CdCl2 [R-3m] by r²SCAN+rVV10 → mh (∥ ab) 2.5 mₑ, hole effective mass along the c axis 1.1 mₑ
PbMnO3 [C2/c] by r²SCAN+U → hole effective mass along the b axis 1.2 mₑ, m*h,a 1.4 mₑ, out-of-plane hole effective mass (⊥ ab) 4.7 mₑ
Sr3Ce2HfAs6 [C2/m] by r²SCAN+rVV10 → hole effective mass along the b axis 0.79 mₑ, m*h,a 0.79 mₑ, out-of-plane hole effective mass (⊥ ab) 1.3 mₑ
rhombohedral AlGePo [#166] by r²SCAN+rVV10 → mh (∥ ab) 0.84 mₑ, hole effective mass along the c axis 0.090 mₑ
orthorhombic potassium ruthenium oxide (K2RuO4) [#62] by r2SCAN → hole effective mass along the b axis 38 mₑ
triclinic C12H20N10O6Zn [#2] by r²SCAN+rVV10 → m*h (6° off [011]) 8.2 mₑ, m*h (13° off [01−1]) 27 mₑ
triclinic C5H6ClN3O2 [#2] by r²SCAN+rVV10 → hole effective mass mh* at 36° from the b* axis 3.0 mₑ, m* of holes at 28° from the a-axis 35 mₑ
Ca5As4P4 [C2/m] by r2SCAN → m* of holes at 2° from the a-axis 0.48 mₑ, hole effective mass along the b axis 0.55 mₑ, hole effective mass at 2° from the c* axis 2.6 mₑ
monoclinic C8H8CdN4S2 [#15] by r²SCAN+rVV10 → m*h (17° off [101]) 1.5 mₑ, m*h (3° off [10−1]) 4.2 mₑ, hole effective mass along the b axis 12 mₑ
AgHfO(PO4) [C2/c] by r2SCAN → mh at 11° to the (100) plane normal 7.6 mₑ, effective mass of holes at 11° to the c-axis 8.7 mₑ, hole effective mass along the b axis 18 mₑ
monoclinic K2CoBr2F2 [#12] by r²SCAN+U → hole effective mass along the c axis 2.2 mₑ, hole effective mass along the b axis 5.2 mₑ
monoclinic Na4CuTeO6 [#15] by r2SCAN → hole effective mass at 12° from the c* axis 3.2 mₑ, m* of holes at 12° from the a-axis 42 mₑ
TlGeRuO6 [P312] by r2SCAN → mh (∥ ab) 2.7 mₑ, hole effective mass along the c axis 3.2 mₑ
monoclinic C2H11N9O8 [#9] by r²SCAN+rVV10 → m* of holes at 13° from the a-axis 9.0 mₑ, hole effective mass at 13° from the c* axis 31 mₑ, hole effective mass along the b axis 35 mₑ
monoclinic cadmium iron iodide (Cd2FeI6) [#12] by r²SCAN+U+rVV10 → hole effective mass along the b axis 1.3 mₑ, m*h,a 1.5 mₑ, hole effective mass along the c axis 18 mₑ
orthorhombic magnesium cadmium manganese telluride (MgCd2MnTe4) [#25] by r²SCAN+rVV10 → hole effective mass along the b axis 0.68 mₑ, hole effective mass along the c axis 0.96 mₑ, m*h,a 2.2 mₑ